DFT results

According to DFT-r2SCAN, a (100) slab of Ba2Bi2S5 [C2/m] (11.8 Å thin film) has a surface formation energy of 0.3 J m-2.